Be2TeSe (#33), (010) surface plane by DD-RSH-CAM, with the vacuum from r2SCAN → DD-RSH-CAM ionization energy (IE) of the lowest-energy facet 6.03 eV, DD-RSH-CAM electron affinity 2.28 eV
lead iodide (PbI2) (#164), (0001) surface plane by DD-RSH-CAM, with the vacuum from r2SCAN+rVV10 → DD-RSH-CAM ionization energy (IE) of the lowest-energy facet 6.60 eV, DD-RSH-CAM electron affinity 3.43 eV
Be4Te3Se (#31), (100) surface plane by DD-RSH-CAM, with the vacuum from r2SCAN → DD-RSH-CAM ionization energy (IE) of the lowest-energy facet 5.77 eV, DD-RSH-CAM electron affinity 2.44 eV